According to r2SCAN, an O atom (bonded to 1 Ga and 2 Zn; 2.49 Å from the defect) at an O vacancy holding two H (charge +2; as one H on metal and a hydroxyl; the missing O was bonded to 2 In, 1 Ga and 1 Zn; nearest metals In at 2.0 Å, Zn at 2.1 Å, Ga at 2.3 Å, In at 2.8 Å and Zn at 3.2 Å) in InGaZnO4 (amorphous) (remark: not checked against measurements; a learned potential made the glass; without the cell's charged background, about 0.2 eV higher per unit of positive charge; with the core hole its sign may differ) has an initial-state O 1s binding energy relative to the average for oxygen in the defect-free film of -0.04 eV and an O 1s BE shift (initial state only, same atom, defective minus pristine) of 0.24 eV. According to transition-state theory on ωB97M-V//r²SCAN+rVV10, benzotriazole adsorbed on amorphous SiO2 with a methylated surface, used as a model of SiOCH, having 2.8 Si-CH3 and 1.4 OH per square nanometer (surface cell area 1.45 nm², p = 10 Pa) (remark: not checked against measurements; one patch of a glass that a learned potential made; the slab may have a lower form) has a log10(equilibrium coverage) of the molecularly adsorbed species at 250 °C, as a fraction of sites and with reactions neglected of -5.3. At the optB88-vdW on rev-vdW-DF2 geometries level, an ordered monolayer of the carboxylic acid C13H23F3O2 (R-COOH → RCOO* + ½ H2, R = 12,12,12-trifluorododecyl) on clean Ru(0001) single-crystal surface (1-molecule cell, 3.97 molecules/nm²) (remark: not checked against measurements) shows an average reaction energy per adsorbate (uncoated surface and gas as reference, negative = favourable) of -2.81 eV. At the r2SCAN level, Na on Hf's site in monoclinic HfO2 in P21/c (net spin 1 μB at charge -2 and 0 μB at charge -3) (remark: one charge is never the lowest (negative U); from an extrapolated curve; such barriers missed their lab check, and real ones can be far lower) shows a Marcus barrier height for electron trapping at the defect with charge -2 of 1.53 eV. According to r2SCAN, the C interstitial neighboring the O interstitial (C_i–O_i) in Si (charge +1, Cs symmetry, atom: the defect's C, with 3 Si as neighbours) has an ωE (stiffest axis, all other atoms clamped) of 989 cm-1, an Einstein wavenumber along the intermediate principal axis (all other atoms fixed) of 696 cm-1 and an Einstein wavenumber along the softest principal axis (all other atoms fixed) of 316 cm-1. At the r2SCAN level, O-site F neighboring Zr-site Ge (F_O–Ge_Zr) in monoclinic ZrO2 in P21/c, #14 (defect charge -1, O site with CN = 3, host d(O–Zr) = 2.05–2.16 Å) shows a net Bader charge of one oxygen atom located 2.2 Å from the centre of the defect of -1.30 e, a net Bader charge of one oxygen atom located 2.3 Å from the centre of the defect of -1.31 e, a net Bader charge of one oxygen atom located 2.5 Å from the centre of the defect of -1.31 e, a net Bader charge of one zirconium atom located 2.9 Å from the centre of the defect of 2.67 e, a net Bader charge of one oxygen atom located 2.9 Å from the centre of the defect of -1.33 e and a net Bader charge of one oxygen atom located 3.0 Å from the centre of the defect of -1.32 e. At the r2SCAN level, a Zn atom (bonded to 5 O; 3.80 Å from the defect) at interstitial H (charge +1; as a hydroxyl; nearest metals Zn at 2.4 Å, Zn at 2.5 Å, In at 2.6 Å, Zn at 2.7 Å and Zn at 3.0 Å) in amorphous mixed oxide of indium, gallium and zinc in the atomic proportions 1:3:2 (remark: such values missed their lab check; a learned potential made the glass) shows a ⁶⁷Zn C_Q of 20.7 MHz and a quadrupolar asymmetry of 0.80. According to r²SCAN-D4//ωB97X-D3(BJ), gas-phase negative ion formation via e⁻ + GeCl2(CO) → GeCl(CO)⁻ + Cl (remark: not checked against measurements) has a thermodynamic energy threshold E_thr at 0 K of 1.95 eV.